{"formula": "HfSe3", "sg": "P21/m", "case": "-1.5% uniaxial strain along [010]", "xc": "r2SCAN+D3(BJ)", "longest Hf bond length in the first coordination shell [angstrom]": 2.876, "mean transverse strain ε_trans [%]": 0.339}
{"formula": "HfAl5", "sg": "Cmmm", "case": "-1% uniaxial strain along [001]", "xc": "r2SCAN meta-GGA", "longest Hf bond length in the first coordination shell [angstrom]": 2.914, "mean transverse strain ε_trans [%]": 0.375}
{"formula": "NiZrHfS4", "sg": "Cm", "case": "-1% biaxial strain in the (001) plane", "xc": "r2SCAN meta-GGA", "longest Hf bond length in the first coordination shell [angstrom]": 2.907, "(001) out-of-plane strain [%]": 0.598}
{"formula": "SnHf3O8", "sg": "I-42m", "case": "+3.6% biaxial strain in the (001) plane, other dimensions held", "xc": "r2SCAN meta-GGA", "remark": "doubtful: the result may have an error that comes from the set-up or the analysis", "longest Hf bond length in the first coordination shell [angstrom]": 2.306}